Simulation summary

formula, space group, case, functional, remark, result
"α-Al2O3(0001), hydroxylated, 15.3 bridging OH groups/nm²", -, "reaction Fe(CO)5 → Fe(CO)4* + CO (neutral ligand's displacement), lateral cell area of 1.37 nm²", r²SCAN+rVV10, -, TS distance between the Fe and O atoms that become bonded 2.86 angstrom; d(Fe–C) at the TS (bond cleaved) 2.83 angstrom; minimum possible magnitude of the imaginary frequency at the saddle point 126 cm⁻¹
"wurtzite GaN alloyed with Ca and Sn at 25% and 25% of the cation sites, respectively", -, "stress-free, single Ga24Ca12Sn12N48 special quasirandom structure, collective polarization reversal through the hexagonal-BN-like intermediate", HSE06 on r²SCAN+rVV10 geometries, not checked against measurements, polarisation switching barrier 250.3 meV per formula unit
amorphous In-Zn-O with In:Zn = 2:1, -, "O atom (bonded to 2 In and 1 Zn at 1.86 to 2.09 Å), defect-free quenched configuration #6", r²SCAN with semicore states, such values missed their lab check; a learned potential made the glass, ¹⁷O quadrupole coupling constant (C_Q) 3.91 MHz
reaction H2* → 2 H* on Si-terminated C54-TiSi2(111) precovered with 10.3 Cl per nm², -, lateral cell area: 1.36 nm², harmonic transition-state theory on optB88-vdW//rev-vdW-DF2, "the same calculation in rev-vdW-DF2 missed its lab check on clean surfaces' barriers; the layer has a lower arrangement that the search missed; the barrier may be far too high, as the path may not begin at the reactant's lowest pose; the surface itself rearranges; counts from the reactant's rearranged layer; the top may be too high, as its layer is in a higher form than the reactant's; may include a further rebuilding of the surface", "log10 γ (reaction probability per gas-phase collision with the surface, no blocking by the layer, 300 °C) -5.5"
GaN, -, "Co_{Ga} center, charge +1, spin 5/2, about C3v symmetry, nucleus: Ga with 4 N at 1.94 to 1.99 Å, 3.2 Å from the atom with the most spin, mean of 3 alike", hybrid DFT (HSE06), the isotropic part lacks core polarization, ⁶⁹Ga isotropic hyperfine coupling -2.12 MHz; axial hyperfine coupling constant b of ⁶⁹Ga (with A∥ = a + 2b) 1.48 MHz
the aqueous cleavage of the Sn-O bond of Sn(OH)-OSnOH (a cluster model of SnO) by water, -, "3 further explicit waters, in pure water, hydrolysis", ωB97M-V/SMD//B3LYP-D4, "this method missed its lab check; no saddle was found, so a constrained structure stands in for it; includes the metal's uptake of water; the metal may hold too few waters; forms with a further bridge, which can be much lower, were left out", ΔGTS relative to the free reactants for Sn–O bond scission at 25 °C -52.9 kJ/mol
the gas-phase protolysis WO(NH2)3Cl + NH3 → WO(NH2)4 + HCl, -, -, PW6B95-D3(BJ)//ωB97X-D3(BJ), the same calculation in ωB97M-V missed its lab check on transition metals' reaction enthalpies, molar reaction enthalpy ΔrH at T = 298 K 100.4 kJ/mol
tetragonal Ru2Al3, I4/mmm, "Ca diffusing by the vacancy mechanism, replacing ruthenium, with a ruthenium-site vacancy as its partner", optB86b-vdW on r²SCAN geometries, not checked against measurements; activation energies built on it missed their lab check, "barrier to migration parallel to the (001) plane 3.53 eV; upper bound on the 3D migration barrier 8.73 eV; highest saddle-point energy for solute jumps, relative to the most stable solute–vacancy pair 3.53 eV"